Calculated properties

* Al2AsSb (space group P3m1): r2SCAN meta-GGA harmonic mean of the directional hole effective masses 0.262 m_e
* Au2HgS2Se2Si (space group C2): GGA-PBEsol (remark: doubtful) harmonic mean of the directional hole effective masses 0.889 m_e
* Ag2I4S (space group I4/m): GGA-PBEsol harmonic mean of the directional hole effective masses 0.869 m_e, G_Hill 7.97 GPa, VRH-averaged elastic modulus E 19.85 GPa, elastic stiffness c11 25.34 GPa, elastic stiffness c12 0.11 GPa
* Au2BaO2 (space group I4_1/amd): r2SCAN meta-GGA harmonic mean of the directional hole effective masses 0.470 m_e
* Ca2PbSe2SrTe2 (space group P2/m): GLLB-SC (remark: doubtful) harmonic mean of the directional hole effective masses 1.153 m_e
* Au2S3Sn (space group Cc): GGA-PBEsol harmonic mean of the directional hole effective masses 0.900 m_e, G_Hill 9.45 GPa, VRH-averaged elastic modulus E 25.40 GPa, isotropic Poisson ratio (VRH) 0.343, polycrystalline P-wave velocity 2.315 km s⁻¹
* Cd2Mg2STe3 (space group Cm): HSE06 hybrid DFT harmonic mean of the directional hole effective masses 0.382 m_e, G_Hill 15.42 GPa, VRH-averaged elastic modulus E 41.19 GPa, largest normal-mode wavenumber at the simulation cell's Brillouin-zone center 328.5 1/cm, mixing enthalpy with respect to Cm MgCdS2 and Cm MgCdTe2 12.44 meV atom⁻¹, isotropic Poisson ratio (VRH) 0.336
* Al4As3InNP (space group Cm): BLYP harmonic mean of the directional hole effective masses 0.386 m_e
* Cl6CsGeK (space group F-43m): r²SCAN+D3(BJ)-ATM (remark: doubtful) harmonic mean of the directional hole effective masses 1.635 m_e
* CdInO4Sc (space group R3m): r2SCAN meta-GGA harmonic mean of the directional hole effective masses 2.172 m_e
* HfPt2S3Se3 (space group P3m1): r²SCAN+D3(BJ) harmonic mean of the directional hole effective masses 0.354 m_e
* AsNaSn (space group P6_3mc): r²SCAN+D3(BJ) harmonic mean of the directional hole effective masses 0.331 m_e